Calculated properties

| compound | symmetry | system | method | surface energy σ [J/m^2] |
|---|---|---|---|---|
| Li2SnF6 (lithium tin fluoride) | P42/mnm | (001) surface, 4.6 Å film | DFT (LDA) | 0.49 |
| Ba3Mg2As4 (barium magnesium arsenide) | C2/m | (010) surface, 4.5 Å film | DFT (r2SCAN) | 0.71 |
| Ag2SrSeTe(11-20) surface | P3m1 | 4.5 Å film | DFT (r2SCAN) | 0.38 |
| Sr4YTe5 | I4/m | (110) surface, 7.2 Å film | DFT (r2SCAN) | 0.53 |